With r2SCAN meta-GGA, we obtain for LuO3Y (P2/m) a mean distance from Lu to its 7 nearest neighbours of 2.338 Å.